Crystal	Symmetry	Functional	Formation energy [eV per atom]
Tl₂AlBO₄	R3, No. 146	DFT-HSE06	-1.89
orthorhombic calcium stannate	-	DFT-r2SCAN	-2.50